Ti$_2$MoRuN$_4$ in P-6m2 was studied in HISS, where its calculated band-gap energy equals 0.00 eV. La2Rh4GaAl3 in P-4m2 was studied in mBEEF, where its D(E) averaged from about 0.2 eV below to about 0.2 eV above E$_F$ equals 0.513 states/eV per atom. Within DFT-HSE06, W$_5$Al in C2/m is found to have a θ$_D$ from the mean sound velocity of 382.5 K. Within r2SCAN-L, MnAl6 in Cmcm (-0.8% uniaxial strain along [010]) is found to have a D(E) averaged from about 0.4 eV below to about 0.4 eV above E$_F$ of 0.328 states/eV per atom. Within WC, calcium metatantalate in P4/mmm (remark: doubtful: it includes the strain energy of another functional's geometry) is found to have a formation energy per atom of -3.03 eV per atom. FeCo$_9$Pd$_2$ in P3m1 (cell parameters taken from FeCo$_9$Ni$_2$) was studied in HSE03 (remark: doubtful: the cell isn't fully relaxed), where its D(E) averaged from about 0.4 eV below to about 0.4 eV above E$_F$ equals 0.454 states/eV per atom, its degree of spin polarisation around E$_F$ equals -49.08 % and its largest single-site spin moment (m$_{max}$) equals 3.152 μ_B. La$_2$VNiO$_6$ in R-3 was studied in rMS-RPBEl (remark: not the ground state), where its largest single-site spin moment (m$_{max}$) equals 1.596 μ_B. Ni3Ag6In2 in C2/m was studied in MS1, where its D(E) averaged from about 0.4 eV below to about 0.4 eV above E$_F$ equals 0.544 states/eV per atom. Within DFT-PBEsol, CoNi3Au3In3 in P3m1 is found to have a formation energy per atom of -0.04 eV per atom. Mn$_{12}$Si$_5$ in R32 was studied in DFT-r2SCAN, where its cell length a equals 6.966 Å, its c equals 16.06 Å, its crystal density equals 5.903 g/cm^3 and its average nearest-neighbor distance equals 2.449 Å. LaAlWO$_6$ in P312 was studied in evGW@r2SCAN, where its calculated band-gap energy equals 5.62 eV. Cu$_2$HgSiS$_4$ in I-42m was studied in PET-MAD-S 1.6+D3(BJ) (machine-learned potential) (remark: without LO-TO splitting), where its maximum zone-center phonon frequency (no LO-TO splitting) equals 497 cm-1. Within PET-OMat-S (machine-learned potential), YIrP in P-6m2 is found to have a formation energy per atom of -1.17 eV per atom. Within EV93, MoTa2Nb4 in C2/m is found to have a D(E) averaged from about 0.2 eV below to about 0.2 eV above E$_F$ of 1.154 states/eV per atom. Within DFT-PBEsol, Ca$_2$VO$_4$ in I-42d (↑↓↑↓ spin stacking of (001) planes) is found to have a magnetic moment per atom of 0.00 μB/atom. MnS$_6$F$_2$ in C2/m (treated as non-magnetic) was studied in r2SCAN+rVV10, where its energy relative to the FM-initialized state equals 3024 meV per Mn atom. Within DFT (LDA), Mn$_2$NiAl$_3$ in P4/mmm is found to have a magnetic moment per atom of 0.65 μB/atom. KLaZrSnO$_6$ in I-4 (+2% (110) biaxial strain, out-of-plane dimension fixed) was studied in DFT-r2SCAN (remark: doubtful), where its effective mass of electrons equals 0.72 m₀. Within DFT-r2SCAN, TiNiCo6 in P4/mmm (P4/mmm order with 33% unlike pairs) (remark: doubtful) is found to have a D(E) averaged from about 0.4 eV below to about 0.4 eV above E$_F$ of 0.856 states/eV per atom, a degree of spin polarisation around E$_F$ of -79.24 % and a largest single-site spin moment (m$_{max}$) of 1.762 μ_B. Within MACE-MPA-0 (machine-learned potential), Nb$_2$Rh$_2$In in I4/mmm (remark: without LO-TO splitting) is found to have a maximum zone-center phonon frequency (no LO-TO splitting) of 205 cm-1. NaAgTlPO$_4$ in I-4 was studied in DFT-PBEsol, where its effective mass of electrons equals 0.61 m₀. PtCu$_3$Al$_4$ in P4/mmm was studied in DFT-PBEsol, where its D(E) averaged from about 0.2 eV below to about 0.2 eV above E$_F$ equals 0.241 states/eV per atom. Within EAM (force field), FePt2Pd6 in C2/m is found to have a bulk modulus B$_0$ of 217 GPa. Within DFT-HSE06, CuC2N3 in Pnma (+2% biaxial strain in the (001) plane, other dimensions held) (remark: doubtful: the cell isn't fully relaxed) is found to have a calculated band-gap energy of 4.70 eV.